Simulation summary

CaRu2P2 (space group I4/mmm, #139), neutral Ru vacancy, 25-atom cell, from the pure elements / hybrid DFT (HSE06) (remark: doubtful: it includes the strain energy of another functional's geometry) / formation enthalpy: 2.37 eV
Ca2Pd3AuGa4 (space group P-4m2, #115), neutral Pd vacancy (4-fold site), 30-atom cell, from the pure elements / DFT (PBEsol) / formation enthalpy: 1.48 eV